According to HISS, NiCu₄(101) in I4/mmm (7.4 Å film) has a work function φ of 4.4 eV.
According to r2SCAN+rVV10, a copper substitutional on iron (Cu(Fe)) in Mn₃FeP₂ in Pm (1 in 4) (remark: doubtful: the run may have ended in a false, metastable or unconverged electronic or spin state) has a density of states within about 0.4 eV of the Fermi energy of 0.601 states/eV per atom, a spin polarization ratio near the Fermi energy of 0.65 % and a total magnetization of the cell of 10.38 μ_B.
According to HSE03, Ta₂TiNb₁₂ in I4/m has a volume of 18 Å³/atom.
According to HSE06+D3(BJ), an aluminum substitutional on gallium (Al(Ga)) (site 3 of 7) in InGa₇Te₃Se₅ in P3m1 (1 in 21) has a substitution energy of 0.0 eV.
According to DFT-PBEsol, CaYIr4 in F-43m has a density of states within about 0.4 eV of the Fermi energy of 0.796 states/eV per atom.
At the DFT (r2SCAN) level, a niobium substitutional on hafnium (Nb(Hf)) in Ba₃Hf₂ZrO₉ in P3̄m1 (1 in 6) shows a total magnetization of the cell of 1 μ_B and a maximum site-projected spin moment of 0.401 μ_B.
According to DFT-PBEsol, a boron substitutional on gallium (B(Ga)) (next to 3 P and 1 Sb) in Ga₂Al₂P₃Sb in Pm (1 in 8) has a substitution energy of 1.2 eV.
According to hybrid DFT (HSE06), monoclinic nickel(II) tungstate(010) (16.9 Å film) (remark: not the ground state) has an electron affinity (EA) of 5.5 eV.